First-principles data

A surface Hf atom (bonded to 6 O, and to O of the adsorbate; 1.5 Å below the adsorbate-free surface's top heavy atom) beside the adsorbed product of the step O-AlMe(OiPr)* + H2O → O-Al(OH)(OiPr)* + CH4 (earlier: AlMe2(OiPr) monomer binds at O-H and loses Me as CH4) on hydroxylated monoclinic HfO2(-111), with 2.3 terminal OH and 2.3 bridging OH per nm² (coverage 0.76 per nm²) was studied in r²SCAN on r²SCAN+rVV10 geometries (remark: the product may have lower forms), where its Hf Bader charge (ground state) equals 2.68 e and its Bader charge on Hf in the core-hole state, including the charge of the hole equals 2.81 e.